Computed values

## C14H11FN2OS [P-1]
r²SCAN+rVV10 results
CBM effective mass: 6.60 m0

## Cu2HfTeSe2 [C2/m]
r²SCAN results
CBM effective mass: 0.80 m0

## Li7VAs4 [C2/c]
r²SCAN results
CBM effective mass: 2.60 m0

## CsBiIn2Br6 [R3]
r²SCAN+rVV10 results
CBM effective mass: 1.30 m0

## Cs6Cl5F [C2/m]
r²SCAN+rVV10 results
CBM effective mass: 0.42 m0

## MgNb4VO12 [P1]
r²SCAN+U results
CBM effective mass: 2.30 m0

## BiMgIrO6 [P-31c]
r²SCAN results
CBM effective mass: 1.10 m0

## Pb2(SeO4)F2 [C2/c]
r²SCAN results
CBM effective mass: 1.10 m0

## NaAl(SeO4)2 [C2/m]
r²SCAN results
CBM effective mass: 0.59 m0

## C16H12N2S [P-1]
r²SCAN+rVV10 results
CBM effective mass: 5.80 m0

## copper strontium tin selenide [I222]
r²SCAN+rVV10 results
CBM effective mass: 0.47 m0

## Mg2ScNbN4 [P2/m]
r²SCAN results
CBM effective mass: 0.37 m0